First-principles data

Q: What does r2SCAN+SOC give for a (112̄0)-oriented surface of TaNbN₂ [P6̄m2] (8.9 Å slab)?
A: The density of states within about 0.2 eV of the Fermi level is 0.278 states/eV per atom.

Task: estimate the PBE result for a (112̄0)-oriented surface of copper indium oxide (CuInO₂) [R3m] (5.2 Å slab).
Answer: electron affinity 4.52 eV

Task: estimate the r²SCAN result for hafnium titanate (HfTiO₄) [P2/c].
Answer: theoretical smallest direct gap 3.678 eV

Q: What does SevenNet-l3i5 (machine-learned potential) give for BaSrPrSbO₆ [F4̄3m]?
A: The volume is 16.2 Å³/atom.

Q: What does PBE+D3(BJ) give for a 2D sheet of In₅GaSe₆ [Cm] (2-layer-thick film)?
A: The theoretical smallest direct gap is 1.094 eV.

Task: estimate the PBEsol result for a (101̄0)-oriented surface of Hf₃As₂S₃ [P6̄2m] (18.5 Å slab).
Answer: density of states within about 0.2 eV of the Fermi level 0.147 states/eV per atom

Q: What does PET-OMAD-S (machine-learned potential) give for a neutral Te vacancy in Ge4TeSe3 [R3m] (32-atom cell, from the pure elements)?
A: The formation energy is 1.57 eV.

Q: What does PET-OMat-S (machine-learned potential) give for MoPtNi [Imm2]?
A: The lowest optical phonon at the zone centre (negative if imaginary) is 129.9 cm⁻¹.

Q: What does HSE06@PBE give for a (110)-oriented surface of zinc blende gallium nitride [F4̄3m] (6.4 Å slab)?
A: The theoretical smallest direct gap is 2.731 eV.
When bulk GaN (zincblende, F-43m) is measured, the band gap is 3.3 eV (extrapolated to 0 K).

Q: What does LAK give for a neutral C vacancy (3-fold site) in WSiC₂ [R3m] (supercell size: 28 atoms)?
A: The density of states within about 0.4 eV of the Fermi level is 0.282 states/eV per atom.

Q: What does r²SCAN give for a neutral C vacancy in Si₃CGe₂ [P3m1] (supercell size: 24 atoms)?
A: The density of states within about 0.4 eV of the Fermi level is 0.171 states/eV per atom.

Q: What does PBE+D3(BJ) give for Sb replacing Se in hafnium diselenide (HfSe₂) [P3̄m1] (doped at 1 in 18, biaxially strained by -1% in the (0001) plane)?
A: The theoretical gap between filled and empty levels is 0.000 eV.

Q: What does LDA give for a 2D sheet of ZrTiHf₄S₁₂ (remark: doubtful: it includes the strain energy of another functional's geometry)?
A: The energy of mixing from ZrHf2S6 and TiHf2S6 as such sheets is 2.481 meV/atom.

Task: estimate the HSE06 result for YScAlInN4 [Pmm2] (remark: doubtful: it includes the strain energy of another functional's geometry).
Answer: energy of mixing from YScIn2N4 and YScAl2N4 in the Pmm2 structure 23.30 meV/atom

Q: What does PET-OMAD-S (machine-learned potential) give for a (010)-oriented surface of In₂AlP₃ [Cc] (6.1 Å slab)?
A: The surface energy is 0.87 J/m2.

Q: What does rev-vdW-DF2 give for Bi replacing Mo (next to 6 Se) in MoSeTe [P6̄m2] (1 of 8 replaced) (remark: doubtful)?
A: The net spin moment of the cell is 0.925 μB and the largest spin moment on one atom is 0.207 μB.